We ran GGA-PBEsol on MgP2 (space group Pna21, no. 33) (remark: without LO-TO splitting) and found that its highest optical phonon frequency at Γ is 463 cm-1. We ran PET-OMat-S (machine-learned potential) on ordered GaP0.6Sb0.4 (space group R3m, no. 160) (remark: without LO-TO splitting) and found that its highest optical phonon frequency at Γ is 347 cm-1.